hydroxylated monoclinic-phase HfO₂(001) at 7.6 bridging OH per nm², reaction O-H* + AlEt3 → O-AlEt2* + C2H6 (first ligand exchange), simulation cell of area 1.06 nm²
functional: r2SCAN+rVV10
H-C distance at the transition state (a bond that the reaction forms): 1.37 Å
Al-O distance at the transition state (a bond that the reaction forms): 1.81 Å
O-H distance at the transition state (a bond that the reaction breaks): 1.25 Å
Al-C distance at the transition state (a bond that the reaction breaks): 2.17 Å
lower bound on the transition state's imaginary frequency: 973 cm-1